C$_{22}$H$_{8}$F$_{8}$I$_{4}$ (space group P-1) by r2SCAN+rVV10 => valence-band separation E$_{v1}$ − E$_{v2}$ 0.28 eV
Zn$_{2}$TiF$_{8}$ (space group C2/m) by r²SCAN => valence-band separation E$_{v1}$ − E$_{v2}$ 0.01 eV
ordered Mg$_{0.25}$Cd$_{0.75}$Te (space group P-43m) by r2SCAN+rVV10 => valence-band separation E$_{v1}$ − E$_{v2}$ 0.00 eV
Er$_{2}$SiAt$_{2}$ (space group P-3m1) by r2SCAN+rVV10 => valence-band separation E$_{v1}$ − E$_{v2}$ 0.00 eV
CuSc$_{2}$SbO$_{6}$ (space group R3) by r²SCAN => valence-band separation E$_{v1}$ − E$_{v2}$ 0.12 eV
C$_{8}$H$_{14}$O$_{4}$ (space group P2$_{1}$/c) by r2SCAN+rVV10 => valence-band separation E$_{v1}$ − E$_{v2}$ 0.00 eV
wurtzite-derived CdGeN$_{2}$ by r²SCAN => valence-band separation E$_{v1}$ − E$_{v2}$ 0.00 eV
C$_{15}$H$_{13}$FN$_{2}$O (space group C2) by r2SCAN+rVV10 => valence-band separation E$_{v1}$ − E$_{v2}$ 0.00 eV
Ba3Si2P4 (space group C2/c) by r2SCAN+rVV10 => valence-band separation E$_{v1}$ − E$_{v2}$ 0.23 eV
LaAs$_{2}$ (space group Cc) by r²SCAN => valence-band separation E$_{v1}$ − E$_{v2}$ 0.10 eV
FrHg$_{3}$Cl$_{7}$ (space group C2/m) by r2SCAN+rVV10 => valence-band separation E$_{v1}$ − E$_{v2}$ 0.00 eV
C$_{15}$H$_{10}$ClFO$_{3}$S (space group P-1) by r2SCAN+rVV10 => valence-band separation E$_{v1}$ − E$_{v2}$ 0.10 eV